Computed values

When triclinic ordered Mo0.75W0.25O3 (P1) is calculated with PET-MAD-S 1.6 (machine-learned potential), the frequency of the lowest Γ-point optical mode (negative values denote imaginary frequencies) is 63.55 cm⁻¹.
We ran N12 on tetragonal ZnRbAs (P4/nmm) (remark: without LO-TO splitting) and found that its highest-frequency Γ mode without LO–TO splitting is 209 cm⁻¹.